Calculated properties

At the TPSSh level, Fr2KScCl6 (space group Fm-3m) (on the lattice of Fr2KAlCl6) shows a threshold energy for strong absorption (10 per micrometer) of 5.534 eV, a reflectivity R(λ = 589 nm) of 7.446 %, an index of refraction n for 589 nm light of 1.750, an extinction coefficient κ (λ = 589 nm) of 0.000, an index of refraction n for 193 nm light of 1.312 and an extinction coefficient κ (λ = 193 nm) of 0.242.

According to r2SCAN, La2AlInO6 (space group R-3) (on the lattice of La2ScAlO6) has a threshold energy for strong absorption (10 per micrometer) of 5.422 eV, a reflectivity R(λ = 589 nm) of 12.92 %, an index of refraction n for 589 nm light of 2.122, an extinction coefficient κ (λ = 589 nm) of 0.000, an index of refraction n for 193 nm light of 2.631 and an extinction coefficient κ (λ = 193 nm) of 0.925.